## chalcopyrite CuBSe2, H_i
the study of a defect in HSE06 (with r2SCAN's lattice and size correction) results
acceptor transition level of the defect above the valence band maximum (HSE06): 0.56 eV
HSE06 trap depth of the deepest defect level, relative to the nearest band edge: 0.56 eV

## Cs2AgScI6 (I4/m), H_i
the study of a defect (r2SCAN, against HSE06's band edges) results
mid-gap defect formation energy in the most favourable chemical-potential limit: 1.93 eV

## CuTi11O24 (Immm)
r2SCAN+U results
formation energy from the elements: -3.0 eV per atom

## Y6O6(CN2)2Se (P-3m1)
DD-RSH-CAM with spin-orbit coupling results
calculated excess of the smallest direct bandgap over the fundamental bandgap at the DD-RSH-CAM level: 0.00 eV

## NiCu6Al8 (Pm-3m)
r2SCAN results
atomic volume: 13 Å³ per atom

## MgAl6As4Se4 (I-42m)
r2SCAN+rVV10 results
elastic shear modulus: 31 GPa
elastic modulus: 77 GPa

## L12 Hf3Al
r2SCAN results
atomic volume: 20 Å³ per atom

## Ta3Se (P4/ncc)
r2SCAN+rVV10 results
E_exfol: 26.9 meV/Å^2

## LiSr4BiTe3 (Pmmn), (101) surface
r2SCAN+rVV10 results
γ_surf: 0.6 J m-2

## ScRh2Si2 (I4/mmm), (001) surface
r2SCAN results
r2SCAN E_ads(H2, molecular): -0.18 eV

## La31InO32Se8S16 (Cmm2)
HSE06 results
calculated energy gap including spin-orbit interaction: 3.02 eV

## NbMo6Se8 (P1)
PBEsol results
remark: the magnetic order is undecided
site magnetic moment (max.): 0.19 μB
spontaneous magnetization: 0.00 T
abs(P(EF)): 0.00 %
magnetic energy difference ΔE = E_other − EFM (lowest-energy other order): -1 meV per magnetic atom

## LaBiMnO6 (P-31c), (11-24)-oriented surface
r2SCAN results
γ_surf: 1.1 J m-2

## SnPO4 (C2)
HSE06 results
calculated Eg^dir: 5.22 eV
calculated energy gap including spin-orbit interaction: 4.89 eV

## Tl2WO4 (P212121), (012)-oriented surface
r2SCAN+rVV10 results
γ_surf: 0.3 J m-2

## BaSi2 (P6/mmm)
r2SCAN+rVV10 results
formation energy from the elements: -0.4 eV per atom
expt.: BaSi2 (Pnma): formation enthalpy -36.6 kcal/mol (298 K)